First-principles data

polar orthorhombic (Pca21) HfO2 with Sc on 6.25% of the cation sites and Mo on 3.12% of the cation sites, stress-free, one quasi-random Hf29Sc2MoO64 cell, single domain, axis 1 the long one and 3 along the polarization as counted from fluorite by DFT-HSE06 (remark: not checked against measurements) → piezoelectric tensor element e33 -1.57 C m⁻², piezoelectric tensor element e31 -2.65 C m⁻², piezoelectric tensor element e32 -1.77 C m⁻², piezoelectric tensor element e15 -0.42 C m⁻², piezoelectric tensor element e24 0.53 C m⁻²
As₂Se₃ in non-crystalline form, one CH4 molecule, most stable site in a single supercell, center 2.63 Å from the nearest unperturbed host atom, shortest guest–host distance d(H–Se) = 2.70 Å by r2SCAN on r2SCAN+rVV10 geometries (remark: not checked against measurements; a learned potential made the glass) → ΔE_sol (free gas → dissolved state, negative if exothermic) 0.28 eV
a single H adatom on bare monoclinic ZrO2(-111) by transition-state theory on PBEsol with r2SCAN+rVV10's prefactor (remark: the same calculation in r2SCAN+rVV10 missed its lab check on barriers; it may desorb before it hops; the saddle lies beneath the surface) → hopping rate per path in the second easiest direction at 25 °C 8.6e-18 s⁻¹, hopping rate per path in the second easiest direction at 100 °C 9.4e-12 s⁻¹, hopping rate per path in the second easiest direction at 250 °C 7.2e-05 s⁻¹, hopping rate per path in the second easiest direction at 400 °C 0.46 s⁻¹
CoAl [Pm-3m], randomly located aluminum vacancy defects (V_Al), 24% of Al sites or 11.8 defects per 100 total sites, initial magnetic moments parallel by DFT-PBEsol (remark: not fully relaxed) → typical Al–Al NN distance 2.71 angstrom, typical nearest-neighbor distance from Al to Co 2.37 angstrom, typical Co–Co NN distance 2.60 angstrom
subsurface interstitial N under the Si-terminated MnP-type RhSi(011) surface, axes b < a < c, the most weakly bound atom of an adsorbed layer of 5.1 N atoms/nm² (4 per cell), with the others left on the surface, most stable site up to 2.15 Å deep by r2SCAN+rVV10 on rescaled rev-vdW-DF2 geometries (remark: the same calculation in rev-vdW-DF2 missed its lab check on pure metals; reference state: metastable, as a structure with another adatom moved lies lower) → energy relative to the adsorbed state N* 0.57 eV
4H-SiC, Sc at the Si position adjacent to Be at the Si position (Sc_Si–Be_Si), 4H polytype, charge -2, spin 1/2, on the hexagonal site of Si and the quasi-cubic site of Si, about Cs symmetry, nucleus: Si with 4 C at 1.86 to 1.89 Å, 4.5 Å from the atom with the most spin, mean of 2 alike by PBEsol on HSE06 geometries (remark: the isotropic part lacks core polarization) → isotropic ²⁹Si hyperfine parameter A_iso -7.77 MHz, axial component b of the ²⁹Si hyperfine tensor (A∥ = a + 2b) -1.70 MHz
vapor-phase ligand metathesis of Ti(CH₃)Cl₃ with SiH₂I₂ giving Ti(CH₃)Cl₂I and SiH₂ClI by ωB97M-V//ωB97X-D3(BJ) (remark: not checked against measurements) → enthalpy of activation at 298 K (singlet pathway, from separated reactants) 95.4 kJ mol⁻¹
2H-MoS₂ [P6₃/mmc], O at the S position adjacent to F at the S position (O_S–F_S), 2H polytype, at the measured lattice, charge 0, Cs symmetry, local vibrational mode: the highest of 4 by RPBE → harmonic vibrational wavenumber 513 cm^-1
electron-impact ion-pair formation from gas-phase NbCl₄(NCO) giving NbCl₃(NCO)⁺ and Cl⁻ by CCSD(T)//ωB97X-D3(BJ) (remark: not checked against measurements; some of this molecule's thresholds have a large triples correction) → thermochemical threshold E_th(0 K) 6.98 eV
bare TiSi₂ (001) substrate (C54 phase), surface Si atom (bonded to 2 Si and 3 Ti, and to C of the adsorbate; 0.1 Å below the adsorbate-free surface's top heavy atom; one of 2 alike) beside intact adsorbed CF2, surface coverage 0.64 nm⁻² by r2SCAN+rVV10 (remark: the thin slab distorts; the surface is metastable, as it has a lower form; at best metastable, as a reacted form is lower) → Si-Si bond length (min) 2.40 angstrom, max. Si-Si bond distance 2.50 angstrom, length of the shortest silicon–titanium bond 2.59 angstrom, maximum bond distance r_max(Si–Ti) 2.68 angstrom, length of the Si-C bond to the adsorbed species 1.92 angstrom
INT3 of Si-O bond cleavage in the SiF₃-OSiH₃ cluster model of SiO₂ by H₃PO₄ in aqueous solution, 2 further explicit waters, etchant at 1 mol/L, associative path; at this point: adduct by B3LYP-D4/C-PCM → d(Si–O) for the bond to the leaving group 1.877 angstrom
extra gold atom in organosilicate glass (SiCOH) in which every Si bears one methyl group, charge +1, Fermi level at the gap centre, ⟨lowest-energy site⟩ averaged over the simulation cells by DD-PBE0 on r2SCAN geometries (remark: not checked against measurements; the glass is a bond-switching model; this method may prefer other sites) → solution energy relative to a free Au atom 0.26 eV
HfO₂ [Pca2₁], La at the Hf position (La_Hf), overall spin moment 1 μB when the defect charge is 0, 0 μB when it is -1 by DFT-r2SCAN (remark: the same atoms are lower as another defect; this method missed its lab check) → ε(0/-) − E_v 0.16 eV, E_c − ε(0/-) 4.78 eV
NbOI₂-type NbOClI monolayer, Cl/I bridge-ordered, metals dimerized across Cl, geometry optimization started from a polar phase by HSE06 on r2SCAN+rVV10 geometries (remark: not checked against measurements) → VB edge position at Γ relative to E_vac on the upper side -6.456 eV, E_CBM(Y) − E_vac (top side) -4.768 eV
the gas-phase ligand exchange SnH3Cl + BH3 → SnH4 + BH2Cl by transition-state theory with Eckart tunneling on PBE0-D3(BJ)//ωB97X-D3(BJ) (remark: not checked against measurements; overstated, as the saddle lies below the reactants) → log10(k_∞/cm³ molecule⁻¹ s⁻¹) at 100 °C -11.9, log10(k_∞/cm³ molecule⁻¹ s⁻¹) at 200 °C -12.0, log10(k_∞/cm³ molecule⁻¹ s⁻¹) at 300 °C -12.1, log10(k_∞/cm³ molecule⁻¹ s⁻¹) at 400 °C -12.2
surface reaction TaCl(a) → Ta(a) + Cl(a) over Si-terminated TaSi₂(10-12) precovered by Cl at 5.2 per nm², slab area 1.53 × 10⁻¹⁴ cm² per cell by rev-vdW-DF2 (remark: this method puts whole depositions too far uphill; the layer rearranges into a higher form than its reference, and a lower one may exist; the surface itself rearranges) → reaction energy relative to isolated adsorbed species, without coadsorbate interactions 1.55 eV
hydrogen-passivated germanium (001) surface with 2×1 periodicity, reaction SnH4(g) + H* → SnH3* + H2(g) (exchange with a surface group; the two bonds swap partners) at a surface Ge atom, slab model with a 2.56 nm² lateral cell by RPBE//r2SCAN+rVV10 (remark: not checked against measurements) → adsorption energy prior to reaction, negative for binding 0.21 eV, reaction energy after desorption of the gaseous product, relative to the separated reactants -0.42 eV, reaction energy from separated reactants to adsorbed products, before desorption -0.43 eV, E_des of the gaseous product 0.01 eV
a shorted capacitor of wurtzite AlN (0001) between Ti-ended TiN(111) electrodes, 8 cation planes thick, rock-salt TiN strained to fit the film, abrupt single-domain model, with 2/3 N added for each outermost cation at its top interface, polarized away from the top interface by r2SCAN+rVV10 (remark: not checked against measurements; an electrode reconstructed; includes any change in the interface's reconstruction) → ΔE(stoichiometric → N-rich interface), with N taken from N₂ at 0 K, uncorrected -0.24 eV per N added
amorphous SiO2 on amorphous InGaZnO4, In atom (bonded to 5 O at 2.04 to 2.35 Å; 2.5 Å from the defect's centre; 4.5 Å into the amorphous InGaZnO4 from the interface) at C on O's site with added H (charge +5; 5.2 Å into the amorphous InGaZnO4 from the interface) in a stack by HSE06 ΔSCF (remark: atoms' shifts narrowly missed their lab check; one small model of the interface; includes a wider rearrangement of the stack; an unsure alignment; atoms move off their sites) → In 3d chemical shift relative to the same atom in the absence of the defect 0.87 eV
clean Ta(110) single-crystal surface, ordered monolayer of the sulfonic acid C18H38O3S (R-SO3H → RSO3* + ½ H2, R = octadecyl), 4.35 molecules/nm², 1 per cell by rev-vdW-DF2 (remark: this kind of calculation missed its lab check; such changes were mostly too negative; its size may be too small, as electrons can leak through the layer) → work function shift ΔΦ on coating -3.44 eV
β-Si₃N₄(0001) functionalized with NH₂ at 6.0/nm² and NH at 6.0/nm², band of the symmetric N-H stretch of hydrogen-bonded NH2 bonded to Si (one mode per cell) at the reacting site after the step N-H* + Hf(MeCp)2Me(OMe) → N-Hf(MeCp)2(OMe)* + CH4, computational cell 1.5 nm² in area by DFT-PBEsol (remark: not checked against measurements; the product may have lower forms) → IR intensity per cell with the field normal to the surface 0.4 km/mol
gaseous RuBr(CO)3, name: bromotricarbonylruthenium by binary-encounter-Bethe (BEB) theory on G0W0 levels//ωB97X-D3(BJ) (remark: not checked against measurements) → total electron-impact ionization cross section at 70 eV 18.9 Å², total electron-impact ionization cross section at 100 eV 18.7 Å², total electron-impact ionization cross section at 200 eV 15.3 Å², total electron-impact ionization cross section at 500 eV 9.23 Å², total electron-impact ionization cross section at 1000 eV 5.67 Å²
polar orthorhombic (Pca21) ZrO2 with Zn on 3.12% of the cation sites and compensating vacancies on 1.56% of the O sites, clamped to the polar phase's (001) plane at +2% biaxial strain, in its own lowest orientation, one quasi-random Zr31ZnO63 cell by DFT-PBEsol (remark: not checked against measurements) → relative energy (polar Pca2_1 film = 0) -12.6 meV per formula unit
Ge₄SeS₃ [P-1], B at an interstitial site (Bᵢ), alloy with ordered site occupancies by r2SCAN+rVV10 with HSE06 band edges (remark: a lower state may be missing; a charge may not be stable) → ε(3+/2+) − E_v 0.34 eV, E_c − ε(3+/2+) 1.27 eV, ε(2+/+) − E_v 0.36 eV, E_c − ε(2+/+) 1.25 eV
Si(OSiH₃)₂Cl–OSiH₃ + H2O (aqueous Si–O cleavage assisted by H₃PO₄, SiO₂ cluster model), associative attack at 1 molar etchant, with 3 more water molecules included explicitly by LC-ωPBE-D3(BJ)/SMD//B3LYP-D4 (remark: this method missed its lab check; a structure keeps a stray imaginary mode) → Gibbs free energy barrier at 25 °C (largest rise from the reactants or any preceding minimum) 65.3 kJ mol⁻¹, log₁₀(k_TST/s⁻¹) per bond (25 °C, [etchant] = 1 M) 1.3
Be at the coincidence boundary between Cu (111) and Ru (0001), area per solute 0.72 nm², surface cell ratio 13:12, relative rotation 16.1°, residual Ru strain -2.7% / -2.7% by RPBE (remark: not checked against measurements; an idealized interface, with no sites tried inside the Ru) → lowest segregation energy, referenced to a substitutional site in bulk Cu (negative values favour segregation) -0.24 eV
amorphous InGaZnO_x (In/Ga/Zn molar ratio 2/1/1), In atom (with a share of the trapped electrons; neighbours O at 2.19, 2.23, 2.25 and 2.26 Å; nearest metal Ga at 2.61 Å; 1.61 Å from the defect) at an O vacancy (charge 0; the missing O was bonded to 1 In and 2 Ga; nearest metals In at 1.6 Å, Ga at 1.7 Å, Ga at 2.2 Å, Zn at 3.4 Å and Zn at 3.5 Å) by HSE06 on r2SCAN geometries (remark: such values missed their lab check, which had only other elements; a learned potential made the glass) → ¹¹⁵In quadrupolar coupling constant C_Q 256 MHz, quadrupolar asymmetry parameter η_Q 0.76
amorphous HfF₄ (a-HfF₄), ligand transfer F* + TiCl4 → Cl* + TiFCl3, which hands Cl to a top Hf atom (originally bonded to 6 F), periodic surface cell, 1.39 nm² in area by r2SCAN+rVV10 (remark: this method missed its lab check on barriers; a higher saddle may lie on the way; a lower path may exist; a more strongly bound state lies off this path; one site of one small amorphous model) → highest overall barrier between any state and a later state, with the desorption step counted 0.89 eV
RuTi [Pm-3m], vacancy-assisted Au migration, substitutional on the Ru site, paired with V_Ru by RPBE on r2SCAN geometries (remark: the same calculation in r2SCAN missed its lab check; an upper bound) → Q at fixed vacancy concentration 3.53 eV
amorphous In-Ga-Zn oxide (In:Ga:Zn = 4:1:1), In atom (bonded to 5 O and 1 H; to 6 O without the defect; 2.01 Å from the defect) at an O vacancy holding one H (charge +1; as H on metal; the missing O was bonded to 4 In; nearest metals In at 2.1 Å, In at 2.3 Å, In at 2.5 Å, In at 2.6 Å and Ga at 3.3 Å) by DFT-r2SCAN (remark: not checked against measurements; a learned potential made the glass; without the cell's charged background, about 0.2 eV higher per unit of positive charge; with the core hole its sign may differ) → initial-state In 1s binding energy relative to the average for indium in the defect-free film 0.57 eV, In 1s binding energy shift in the initial-state approximation, relative to the same atom without the defect 0.37 eV
amorphous InGaZnO_x (In/Ga/Zn molar ratio 2/3/1), O atom (bonded to 2 Ga and 2 Zn; 2.64 Å from the defect) at an O vacancy holding one H (charge -1; as H on metal; the missing O was bonded to 1 In and 2 Ga; nearest metals In at 1.8 Å, Ga at 1.8 Å, Ga at 2.4 Å, Zn at 2.8 Å and In at 2.9 Å) by DFT-r2SCAN (remark: such values missed their lab check; a learned potential made the glass; metals trap two of the electrons, and in HSE06 such forms are almost never as stable as charge +1) → C_Q(¹⁷O) 2.29 MHz, quadrupolar asymmetry parameter η_Q 0.52
reaction Co(tmeda)Cl2* → Co(CH3N(CH2)CH2CH2N(CH3)CH3)Cl2* + H* on Si-terminated CoSi2(111) precovered with 2.7 N(CH3)2 per nm², 1.49 nm² cell, tmeda: tetramethylethylenediamine by harmonic transition-state theory on RPBE//rev-vdW-DF2 (remark: a bond is so stretched that an adsorbate may be little more than its pieces; includes a transfer of charge that depends on the cell, and is probably overstated; may be too fast, as any rise to the separated fragments isn't counted; further bonds break past the saddle; the reactant is unbound in this method, so this means little) → log10 k_fwd (s⁻¹) at 200 °C -8.8, log10 k_fwd (s⁻¹) at 300 °C -5.1, log10 k_fwd (s⁻¹) at 400 °C -2.4